{"formula": "IrSi", "sg": "Pnma", "case": "Zn migration by the vacancy mechanism, on Si's site, paired with a vacancy of Si, axes b < a < c", "xc": "RPBE on r2SCAN geometries", "remark": "not checked against measurements", "solute-vacancy binding energy (positive if they attract) [eV]": 0.24}
{"formula": "gaseous As(NH2)", "case": "name: amidoarsenic", "xc": "binary-encounter-Bethe (BEB) theory on G0W0 levels//ωB97X-D3(BJ)", "remark": "this method missed its lab check; a ground state's spin is unsure", "peak total electron-impact ionization cross section [Å²]": 7.21}
{"formula": "Hf0.5Zr0.5O2:(Ta,N) in the polar Pca2₁ phase, 12.5% cation-site Ta and 6.25% anion-site N", "case": "unstressed, disorder represented by a single Hf14Zr14Ta4O60N4 quasirandom cell", "xc": "r2SCAN+rVV10", "density [g/cm³]": 8.617, "effective polar phonon frequency [cm-1]": 311}
{"formula": "gaseous Dy(thd)3(bipy)", "case": "from the crystal with space group P-1, 2 formula units per primitive cell", "xc": "rev-vdW-DF2", "dipole moment [D]": 6.32, "lowest harmonic wavenumber [cm-1]": 14, "mean Dy-O bond length [Å]": 2.304, "mean Dy-N bond length [Å]": 2.568}
{"formula": "the reaction Ir(MeCp)(cod)* → Ir(MeCp)* + cod* on Ir(211) precovered with 1.1 (MeCp) per nm²", "case": "1.82 nm² cell, cod: 1,5-cyclooctadiene", "xc": "rev-vdW-DF2", "remark": "this method missed its lab check on clean surfaces' barriers; DFT didn't follow the whole path", "energy of the transition state relative to the gas-phase reactant [eV]": -2.85}
{"formula": "wz-GaN:Sr,Hf with 8.33% Sr and 8.33% Hf as percentages of all cation sites", "case": "unstressed, disorder represented by a single Ga40Sr4Hf4N48 quasirandom cell", "xc": "r2SCAN+rVV10", "mean Born effective charge of N (perpendicular to c) [e]": -2.72, "mean Born effective charge of N (along c) [e]": -2.89}
{"formula": "OH/H-terminated Si0.5Ge0.5(100) (OH on Si and H on Ge of each dimer, alternating sides along the row)", "case": "C atom (in C2H4; bonded to 2 H and C, and to Si of the surface) of reacted C2H4 (inserted into a surface Ge-Si bond), adsorbed at a surface density of 0.82 × 10¹⁴ per cm²", "xc": "r2SCAN+rVV10", "remark": "one random arrangement of the alloy; other products may be lower", "bond length C-H [Å]": 1.10, "bond length C-C [Å]": 1.52, "bond length C-Si (to the surface) [Å]": 1.89, "height above the adsorbate-free surface's top heavy atom [Å]": 0.1}
{"formula": "cubic C (carbon)", "sg": "Fd-3m", "case": "substitutional zinc impurity, total magnetic moment 2 μB for q = 0 and 1 μB for q = -1", "xc": "DD-r2SCAN", "remark": "the spin is unsure", "mass-weighted displacement ΔQ between the charge states (0/-1) [amu^½ Å]": 0.57, "largest displacement of an atom between the charge states (0/-1) [Å]": 0.05}
{"formula": "zinc-blende gallium(III) arsenide", "case": "osmium replacing gallium, total magnetic moment 1 μB for q = 0 and 2 μB for q = -1", "xc": "r2SCAN meta-GGA", "remark": "the spin is unsure; one charge would lose its carrier to a band; such values missed their lab check", "relaxation energy (charge 0, from the geometry of charge -1) [eV]": 0.14, "Huang Rhys factor (charge 0, from the geometry of charge -1)": 9.7, "effective phonon energy (charge 0, along the 0/-1 configuration coordinate) [meV]": 13, "relaxation energy (charge -1, from the geometry of charge 0) [eV]": 0.13, "Huang Rhys factor (charge -1, from the geometry of charge 0)": 9.4, "effective phonon energy (charge -1, along the 0/-1 configuration coordinate) [meV]": 13}
{"formula": "wz-AlN:Zn,Hf with 8.33% Zn and 8.33% Hf as percentages of all cation sites", "case": "0% biaxially strained (0001) film, disorder represented by a single Al40Zn4Hf4N48 SQS, concerted polarization flip through the flat-layered hexagonal structure", "xc": "r2SCAN+rVV10", "mean travel of the anions relative to the cations [Å]": 1.144, "effective charge of an anion over its travel [e]": -2.97}
{"formula": "the reaction Ti(CH3)Cl3* → Ti(CH2)Cl3* + H* on Al-terminated Al3Ti(110) precovered with 10.0 Cl per nm²", "case": "1.4 nm² cell", "xc": "optB88-vdW//rev-vdW-DF2", "remark": "the same calculation in rev-vdW-DF2 missed its lab check on clean surfaces' barriers; the surface itself rearranges; an adsorbed state may be short-lived; the layer has a lower arrangement that the search missed; the layer rearranges into a higher form than its reference, and a lower one may exist; may include a further rebuilding of the surface; a lower path may have been missed", "activation barrier from the adsorbed reactant [eV]": 2.29}
{"formula": "a-InGaZnO4 cooled at a rate of 3 × 10¹² K/s", "case": "O atom (bonded to 2 Ga and 1 Zn; 2.90 Å from the defect) at an O vacancy (charge +2; the missing O was bonded to 1 Ga and 2 Zn; nearest metals Zn at 2.2 Å, Ga at 2.7 Å, Zn at 2.8 Å, Zn at 3.0 Å and Ga at 3.5 Å)", "xc": "r2SCAN meta-GGA", "remark": "not checked against measurements; a learned potential made the glass; includes a lasting rearrangement of the glass; without the cell's charged background, about 0.2 eV higher per unit of positive charge; with the core hole its sign may differ", "initial-state O 1s binding-energy shift (relative to its element's mean in the defect-free film) [eV]": 0.85, "initial-state O 1s binding-energy shift (relative to the same atom without the defect) [eV]": 0.74}